Simulation summary

PBEsol ΔSCF on r2SCAN+rVV10 geometries gives a surface Mo atom (bonded to 10 Mo, and to C and Ga of the adsorbate; 0.1 Å above the adsorbate-free surface's top heavy atom) beside reacted GaMe3 (split into CH3Ga (on Mo) and 2 × CH3 (on Mo)) on clean Mo(110) (surface coverage 0.89 nm⁻²) (remark: its lab check passed, but had no case like this; other products may be lower) a Mo 3d5/2 binding energy (referenced to the Fermi level, calibrated to one measured line) of 227.81 eV and a Mo 3d5/2 chemical shift referenced to the substrate's own Mo 3d5/2 line of -0.09 eV.